| compound | space group | case | theory | remark | result |
|---|---|---|---|---|---|
| Ag₂Li₃Ge₃ | Pn3̄m, cubic | mobile electrons | r2SCAN+SOC | The undoped crystal's own electrons and holes change the coefficient by 10 μV/K or more up to 10²¹ per cm³ at 300 K, up to 10²¹ at 600 K and up to 10²¹ at 900 K, and the second set's often at heavier doping and lower temperature too. Those values hang on the overlap, and on giving electrons and holes the same relaxation time. r2SCAN can close a real gap. HSE06 gives these bands no gap | Seebeck coefficient (1e+18 cm⁻³ doping, 900 K) -19 μV/K; Seebeck coefficient (1e+19 cm⁻³ doping, 900 K) -19 μV/K; Seebeck coefficient (1e+20 cm⁻³ doping, 900 K) -20 μV/K; Seebeck coefficient (1e+21 cm⁻³ doping, 900 K) -30 μV/K |
| AgCr2Se4 | Fd-3m | at 300 K | DFT-r2SCAN | - | phonon frequency below which 50% of the heat is carried for a grain size of 100 nm 45 cm⁻¹; phonon frequency below which 90% of the heat is carried for a grain size of 100 nm 126 cm⁻¹ |
| SrCaMgAsP | Cmc21 | - | r2SCAN+rVV10 and r2SCAN | - | single-crystal elastic constant C11 114 GPa; single-crystal elastic constant C12 35.5 GPa; single-crystal elastic constant C13 29.1 GPa; single-crystal elastic constant C22 89.9 GPa; single-crystal elastic constant C23 33.4 GPa; single-crystal elastic constant C33 55.0 GPa |
| barium tetratitanate (BaTi₄O₉) | Pmmn, orthorhombic | T/K = 300 | DFT-r2SCAN | - | 50% thermal conductivity accumulation frequency 141 cm⁻¹; 90% thermal conductivity accumulation frequency 380 cm⁻¹ |
| CsNdZnTe3 | Cmcm | - | r2SCAN+rVV10 and r2SCAN | - | αh 1.74; stabilisation energy of the hole polaron 29 meV; polaron effective mass mp* (holes) 0.66 m_0; mean longitudinal optical phonon energy 17 meV |
| SnP₂Se₃S₃ | R3, rhombohedral | mobile electrons | r2SCAN+SOC | The undoped crystal's own electrons and holes change the coefficient by 10 μV/K or more up to 10¹⁸ per cm³ at 900 K, and the second set's often at heavier doping and lower temperature too. Those values hang on the gap, and on giving electrons and holes the same relaxation time. r2SCAN usually makes a gap too narrow. HSE06 gives these bands a gap of 1.51 eV | Seebeck coefficient (1e+18 cm⁻³ doping, 600 K) -550 μV/K; Seebeck coefficient (1e+19 cm⁻³ doping, 600 K) -359 μV/K; Seebeck coefficient (1e+20 cm⁻³ doping, 600 K) -209 μV/K; Seebeck coefficient (1e+21 cm⁻³ doping, 600 K) -98 μV/K |
| Ga5P3Te3 | Pmm2 | at 600 K | r2SCAN+rVV10 | - | median speed of heat-carrying phonons along the highest-κ direction 1.5 km/s; median relaxation time τ of the heat carriers in the direction of maximum thermal conductivity 11 ps |
| Zn₄CdSe₄S | Imm2, orthorhombic | - | DFT-r2SCAN | - | E_form -0.85 eV per atom |
| Bi₂CaO₆ | P4₂/mnm, tetragonal | - | DFT-r2SCAN | - | nearest-neighbour Bi–O distance 2.12 Å; nearest-neighbour Ca–O distance 2.25 Å |
| LaScMoO6 | P312 | - | DFT-r2SCAN | - | ion-clamped dielectric constant 4.76; ionic part of the relative permittivity 39.1; refractive index 2.18; double refraction 0.150; below-gap reflectance 0.138; electronic polarisability 16.5 Å³ per formula unit |
| ordered InSe₀.₂₅S₀.₇₅ | Pmn2₁, orthorhombic | - | r2SCAN+rVV10 and r2SCAN | - | electron–LO-phonon coupling constant αe 1.15; electron polaron binding energy Ep 28 meV; polaron effective mass m*p (electron) 0.55 m_0; mean longitudinal optical phonon energy 23 meV |
| monocalcium aluminate (CaAl₂O₄) | P2₁/m, monoclinic | mobile electrons | HSE06+SOC | - | Seebeck coefficient (1e+18 cm⁻³ doping, 300 K) -518 μV/K; Seebeck coefficient (1e+19 cm⁻³ doping, 300 K) -334 μV/K; Seebeck coefficient (1e+20 cm⁻³ doping, 300 K) -199 μV/K; Seebeck coefficient (1e+21 cm⁻³ doping, 300 K) -78 μV/K |
| eta-TiNi3 | P63/mmc | electrons | HSE06+SOC | - | Seebeck coefficient (1e+18 cm⁻³ doping, 600 K) 19 μV/K; Seebeck coefficient (1e+19 cm⁻³ doping, 600 K) 19 μV/K; Seebeck coefficient (1e+20 cm⁻³ doping, 600 K) 18 μV/K; Seebeck coefficient (1e+21 cm⁻³ doping, 600 K) 12 μV/K |
| ordered TiGe₀.₂₅Si₀.₇₅ | P2₁/m, monoclinic | 2p core orbital of silicon, reference: silicon, in space group 227 | DFT-r2SCAN | - | Fermi-referenced EB 98.70 eV; core-level binding energy shift -0.09 eV; initial-state core-level shift 0.16 eV; core-level shift due to final-state effects -0.25 eV |
| Sr2MnN3 | P-1 | - | DFT-r2SCAN | - | 1D u_rms(Sr) at 298 K 0.086 Å; 1D u_rms(Mn) at 298 K 0.066 Å; 1D u_rms(N) at 298 K 0.091 Å |
| Li₄SeO₅ | C2/c, monoclinic | mobile electrons | r2SCAN+SOC | - | Seebeck coefficient (1e+18 cm⁻³ doping, 600 K) -550 μV/K; Seebeck coefficient (1e+19 cm⁻³ doping, 600 K) -354 μV/K; Seebeck coefficient (1e+20 cm⁻³ doping, 600 K) -170 μV/K; Seebeck coefficient (1e+21 cm⁻³ doping, 600 K) -49 μV/K |